DFT (r2SCAN) predicts that trigonal NiAs2O6 in P-31m, No. 162 has a mass density of 5.79 g/cm3, a formation energy ΔE_cp relative to the most competing phases of -47 meV atom⁻¹ and an E_coh of 4.36 eV per atom.
DFT (r2SCAN) predicts that VNiAs in Pnma has a mass density of 7.72 g/cm3, a formation energy ΔE_cp relative to the most competing phases of -22 meV atom⁻¹, an E_coh of 4.57 eV per atom and a N(E_F) of 0.41 per eV per atom.
DFT (r2SCAN) gives the tetragonal Cu8Si (301) surface in I4/mmm, No. 139 a vacuum work function of 4.90 eV.
DFT (r2SCAN) predicts that cubic InTi4S8 in F-43m, No. 216 has a calculated bandgap of 0.00 eV.
DFT (r2SCAN) gives Sr4BiO7 in P21 a mass density of 5.75 g/cm3, a formation energy ΔE_cp relative to the most competing phases of 49 meV atom⁻¹ and an E_coh of 4.77 eV per atom.
r2SCAN+rVV10 gives Cu2MgSiS4 in Pmn21 a formation enthalpy of -0.85 eV per atom.
Boltzmann equation in r2SCAN+U, with Cd's mass set to 300 predicts that Cd2Mn3O8 in C2/m (temperature: 300, mass of: Cd, mass: 300.0) (remark: without scattering by spins) has a directionally averaged κ_L at 300 K from the r2SCAN+U phonon BTE with one element's mass altered of 8.48 W/(m·K), a κ_L along the highest-κ_L direction with one element's mass modified (BTE, r²SCAN+U, 300 K) of 10.20 W/(m·K), a lowest directional κ_L at 300 K (r2SCAN+U, phonon BTE, one element's mass altered) of 7.15 W/(m·K), a lattice thermal conductivity anisotropy ratio κ_max/κ_min at 300 K (BTE, r2SCAN+U, one element's mass changed) of 1.43, an average κ_L without isotope scattering at 300 K (r2SCAN+U BTE, one element's mass changed) of 8.63 W/(m·K) and a κ_lat(300 K) along the a axis from the BTE with r2SCAN+U force constants and mass substitution on one element of 7.74 W/(m·K).
hybrid DFT (HSE06) predicts that mullite-type Bi2Al4O9 has a calculated minimum direct band gap of 4.04 eV.
DFT (r2SCAN) gives orthorhombic MgTi3O in Cmcm, No. 63 an elastic shear modulus of 64 GPa and a Young's modulus of 162 GPa.
DFT (r2SCAN) predicts that tetragonal MnGaSn in I4/mmm, No. 139 (remark: the magnetic order is undecided) has a magnetic moment of 0.00 μ_B/atom.
DFT (r2SCAN) predicts that the (111) surface of Ni7Ge in Fm-3m has a surface energy per unit area of 1.88 J m⁻².
G₀W₀@r2SCAN predicts that CaNiSn in P21/c (start: r²SCAN) has a G0W0 electron lifetime at 2 eV of 7.0 fs, an electron λ_inel (2 eV, G₀W₀) of 2.4 nm, a G0W0 hole lifetime at 2 eV of 3.5 fs, an inelastic scattering length of holes at 2 eV in the G0W0 approximation of 0.3 nm and an electron λ_inel (5 eV, G₀W₀) of 0.47 nm.
DFT (r2SCAN) gives cubic La3AlO in Pm-3m, No. 221 a line resistivity at 8 nm linewidth and 300 K (square cross-section, r2SCAN with any spin-orbit coupling correction) of 37.9 μΩ·cm, an electron transport relaxation time τ_tr at 300 K (Drude model, r2SCAN, incl. any SOC correction) of 13.4 fs, a phonon-limited resistivity at 77 K from the Ziman formula (r2SCAN, including any spin-orbit correction) of 4.47 μΩ·cm, a plasma energy ħω_p calculated with r2SCAN, including any SOC shift of 3.85 eV, a temperature coefficient of the phonon-limited resistivity at 300 K (r2SCAN, with any spin-orbit correction) of 0.358 % per K and a resistivity along the most resistive direction divided by that along the least resistive (r²SCAN, any spin-orbit correction included) of 1.00.
r2SCAN, with independent particles gives orthorhombic Pr3Pd4Ge4 in Immm, No. 71 a 248 nm k value of the film of 2.04 and a film RI at 248 nm of 2.01.
DFT (r2SCAN) gives PdAsSe in P213 a mass density of 7.46 g/cm3, a formation energy ΔE_cp relative to the most competing phases of -48 meV atom⁻¹, an E_coh of 3.55 eV per atom and a N(E_F) of 0.52 per eV per atom. In experiments on PdAsSe (kalungaite, Pa-3), the density is 7.59 g/cm³ (calculated from X-ray cell, natural mineral).
r2SCAN, harmonic gives hexagonal SmNbB4 in P6/mmm, No. 191 a r2SCAN-calculated lowest optical vibrational frequency at Γ (minus sign for imaginary modes) of 161 cm^-1, a maximum Γ-point phonon frequency ω_max (r²SCAN, no non-analytic term correction) of 749 cm^-1, a r2SCAN frequency of the softest cell-doubling mode (imaginary shown as negative) of 106 cm^-1, a softest unstable phonon frequency calculated with the r2SCAN functional (negative, or 0 if there is none) of 0 cm^-1, a phonon cutoff frequency from r2SCAN of 767 cm^-1 and a ⟨ω_ph⟩ (r2SCAN) of 458 cm^-1.
DFT (r2SCAN) predicts that CuCd2AlS4 in I-4 has a mass density of 4.27 g/cm3, a formation energy ΔE_cp relative to the most competing phases of 7 meV atom⁻¹ and an E_coh of 3.56 eV per atom.
DFT (r2SCAN) predicts that monoclinic HfZr4N4 in C2/m, No. 12 has a magnetic moment of 0.00 μ_B/atom.
r2SCAN+rVV10 with independent particles and HSE06's gap, where absorption reaches 1 per μm gives orthorhombic InAlSeS2 in Cmc2_1, No. 36 (remark: by direct transitions alone, 0.24 eV above the indirect gap) an E(α = 1 μm⁻¹) of 2.78 eV.
Boltzmann equation in r2SCAN gives K3FeO3 in C2/m a coherence fraction κ_C/(κ_P + κ_C) at 300 K from r2SCAN BTE calculations of 28.42 % and a mean fractional phonon linewidth ⟨Γ/ω⟩ at T = 300 K from r²SCAN of 6.3 %.
DFT (r2SCAN) predicts that trigonal samarium oxysulfide in P-3m1, No. 164 (remark: 4f moments left out) has a magnetic moment of 0.00 μ_B/atom.
DFT (r2SCAN) predicts that monoclinic SrCu3Si2 in C2/m, No. 12 has a magnetic moment of 0.00 μ_B/atom.
r2SCAN, with HSE06's ε∞ gives CaLaCrTiO6 in Cm a total (electronic + ionic) dielectric constant of 31.5.
r2SCAN+rVV10 predicts that tetragonal Y5AlTe4 in I4/m, No. 87 has a formation enthalpy of -1.37 eV per atom.